Simulation summary

r2SCAN+rVV10 run on a single Co adatom on two layers of pseudomorphic Pd on Mo(110) (remark: probably depends on the cell's size; the added element's arrangement is assumed) finished: adatom–Pd bond length (shortest) at the lowest-barrier diffusion transition state = 2.33 angstrom, height above the topmost atom of the clean surface at the saddle point of the lowest-barrier hop = 1.66 angstrom, q_Bader(TS), lowest-barrier hop = 0.53 e, magnitude of the Hirshfeld atomic spin population N↑ − N↓ of the adatom at the easiest hop's saddle point = 2.52 μ_B
r2SCAN+rVV10 run on lone cobalt adatom on a pseudomorphic Pd monolayer film on Cu(100) (remark: the adatom is partly embedded, or the surface buckles under it; the added element's arrangement is assumed) finished: shortest interatomic distance to Pd at the equilibrium adsorption site (lowest in energy) = 2.46 angstrom, perpendicular height over the clean surface's highest atom, in the most favorable site = 1.56 angstrom, Bader charge at the most stable site = 0.51 e, absolute value of the Hirshfeld-projected spin moment on the adatom, most stable site = 2.49 μ_B